Calculated properties

Crystal  Symmetry  Case  Theory  Remark  Result
BaRh2Zn  R3m, rhombohedral  (11-20) surface plane, 10.9 Å film  r2SCAN+SOC  -  D(E) averaged from about 0.2 eV below to about 0.2 eV above EF 1.040 states/eV per atom
Zr4CSb2As  P-3m1  -  HSE12s  -  D(E) averaged from about 0.2 eV below to about 0.2 eV above EF 0.408 states/eV per atom
Ni5Si  Pmmn, orthorhombic  (0 1 0) surface plane, 10.9 Å film  HSE03  doubtful: the cells may be in different spin or electronic states, so their differences needn't come from the stated change  D(E) averaged from about 0.2 eV below to about 0.2 eV above EF 0.268 states/eV per atom; spin polarisation near the Fermi level -3.32 %; maximum local spin moment 0.840 μ_B
Hf2PtSi2  P4/mbm, tetragonal  (1 0 0) surface plane, 12.6 Å film  PBEsol  -  D(E) averaged from about 0.2 eV below to about 0.2 eV above EF 0.459 states/eV per atom
Ba2Bi  I4/mmm, tetragonal  (1 0 0) surface plane, 7.8 Å film  WC  -  D(E) averaged from about 0.2 eV below to about 0.2 eV above EF 0.650 states/eV per atom
Hf3Pd2In3  P-62m, hexagonal  (10-10) surface plane, 12.9 Å film  AM05  -  D(E) averaged from about 0.2 eV below to about 0.2 eV above EF 0.753 states/eV per atom
MgScNi  P-62m  (10-10) surface, 6.1 Å film  LDA  -  D(E) averaged from about 0.2 eV below to about 0.2 eV above EF 0.918 states/eV per atom
Cr3Pd2  I4/mmm, tetragonal  (1 1 0) surface plane, 5.9 Å film  LDA  doubtful  D(E) averaged from about 0.2 eV below to about 0.2 eV above EF 1.291 states/eV per atom; spin polarisation near the Fermi level 27.09 %; maximum local spin moment 2.693 μ_B
VSn2Se6  P-31m, trigonal  -  LDA  doubtful: the cells may differ in a second way, such as a distortion that only some of them made, so their differences needn't come from the stated change  D(E) averaged from about 0.2 eV below to about 0.2 eV above EF 0.480 states/eV per atom
CaPtSi  P2_1/c, monoclinic  (0 1 0) surface plane, 8.6 Å film  PBEsol  -  D(E) averaged from about 0.2 eV below to about 0.2 eV above EF 0.476 states/eV per atom
Ni3Ga2Al  P-3m1, trigonal  (10-10) surface plane, 10.5 Å film  HSE06  -  D(E) averaged from about 0.2 eV below to about 0.2 eV above EF 0.340 states/eV per atom
Ag2Cu3  P4/mmm, tetragonal  (1 0 0) surface plane, 9.8 Å film  HSE06  -  D(E) averaged from about 0.2 eV below to about 0.2 eV above EF 0.221 states/eV per atom
BaCaPt2Ga2  P-3m1, trigonal  (11-20) surface plane, 8.8 Å film  HSE06  -  D(E) averaged from about 0.2 eV below to about 0.2 eV above EF 0.457 states/eV per atom
VSn2  I4/mcm, tetragonal  -  HSE12s  -  D(E) averaged from about 0.2 eV below to about 0.2 eV above EF 0.556 states/eV per atom
Sr5Au4Ge  P4/mmm, tetragonal  (1 1 0) surface plane, 10.6 Å film  r²SCAN  -  D(E) averaged from about 0.2 eV below to about 0.2 eV above EF 0.584 states/eV per atom
MgPd3Cu2  P-3m1, trigonal  -  r2SCAN+SOC  -  D(E) averaged from about 0.2 eV below to about 0.2 eV above EF 0.206 states/eV per atom
TiPt5  Cmmm, orthorhombic  (1 0 0) surface plane, 3.9 Å film  HISS  -  D(E) averaged from about 0.2 eV below to about 0.2 eV above EF 0.345 states/eV per atom
Pd2AsSe  P2_1/c, monoclinic  (0 0 1) surface plane, 5.7 Å film  r²SCAN  doubtful: the average over energy may be far from the value at the Fermi level itself, and can even change the other way  D(E) averaged from about 0.2 eV below to about 0.2 eV above EF 0.517 states/eV per atom
Ir5Rh  Amm2, orthorhombic  (1 1 0) surface plane, 6.9 Å film  GAM  -  D(E) averaged from about 0.2 eV below to about 0.2 eV above EF 1.386 states/eV per atom
Nb8In  I4/mmm, tetragonal  (1 1 0) surface plane, 6.9 Å film  rMS-RPBEl  -  D(E) averaged from about 0.2 eV below to about 0.2 eV above EF 1.409 states/eV per atom
ZrNbTe4  C2/m, monoclinic  sheet, 1 layer  r2SCAN+D3(BJ)  -  D(E) averaged from about 0.2 eV below to about 0.2 eV above EF 0.533 states/eV per atom
HfZr4CN4  Imm2, orthorhombic  (0 1 0) surface plane, 4.6 Å film  HSE06  doubtful  D(E) averaged from about 0.2 eV below to about 0.2 eV above EF 0.358 states/eV per atom
NbMn2  P6_3/mmc, hexagonal  (10-10) surface plane, 12.4 Å film  LDA  -  D(E) averaged from about 0.2 eV below to about 0.2 eV above EF 1.483 states/eV per atom
Ru2Ir3Co2  C2/m, monoclinic  (1 0 0) surface plane, 4.3 Å film  vdW-DF2  -  D(E) averaged from about 0.2 eV below to about 0.2 eV above EF 1.590 states/eV per atom; spin polarisation near the Fermi level -16.29 %; maximum local spin moment 1.732 μ_B
ScTe  P4/nmm, tetragonal  -  BEEF-vdW  -  D(E) averaged from about 0.2 eV below to about 0.2 eV above EF 0.654 states/eV per atom; mean Fermi speed 3.633 10⁵ m/s
La2AsSb  P4/mmm, tetragonal  -  r2SCAN+D3(BJ)-ATM  -  D(E) averaged from about 0.2 eV below to about 0.2 eV above EF 0.056 states/eV per atom
BaCaZn2Ge2  P-3m1  -  PBEsol  -  D(E) averaged from about 0.2 eV below to about 0.2 eV above EF 0.202 states/eV per atom; modulus of rigidity (Hill average) 31.63 GPa; E_VRH 75.94 GPa; C11 122.3 GPa; C12 22.70 GPa; C13 33.73 GPa
Sc2BiO  P4/nmm, tetragonal  -  PBEsol  -  D(E) averaged from about 0.2 eV below to about 0.2 eV above EF 0.442 states/eV per atom; modulus of rigidity (Hill average) 35.76 GPa; E_VRH 95.40 GPa; C11 149.3 GPa; C12 126.8 GPa; C13 32.01 GPa
Mg3Ag2Ga9  C2/m  (100) surface, 12.0 Å film  r²SCAN  doubtful  D(E) averaged from about 0.2 eV below to about 0.2 eV above EF 0.316 states/eV per atom
Mg2AuSn  P4/mmm, tetragonal  (1 1 0) surface plane, 6.9 Å film  PBEsol  doubtful  D(E) averaged from about 0.2 eV below to about 0.2 eV above EF 0.500 states/eV per atom
CoPt2  I4/mmm, tetragonal  (1 0 0) surface plane, 4.0 Å film  HSE06  -  D(E) averaged from about 0.2 eV below to about 0.2 eV above EF 0.269 states/eV per atom; spin polarisation near the Fermi level -5.41 %; maximum local spin moment 2.443 μ_B
Fe4Co3Pd  I4/mmm, tetragonal  (1 0 0) surface plane, 5.8 Å film  HISS  -  D(E) averaged from about 0.2 eV below to about 0.2 eV above EF 0.236 states/eV per atom; spin polarisation near the Fermi level 34.86 %; maximum local spin moment 3.393 μ_B